pristine wurtzite ZnO(101̄0), surface Zn atom (bonded to H and 3 O; level with the adsorbate-free surface's top heavy atom) beside reacted Si2H6 (split into H4Si2 (on O and Zn) and 2 × H (on Zn)), adsorbed at a surface density of 0.75 × 10¹⁴ per cm² / r²SCAN+rVV10 (remark: other products may be lower) / Zn–H bond length 1.74 Å / minimum Zn–O bond length 1.88 Å / longest Zn–O bond length 2.00 Å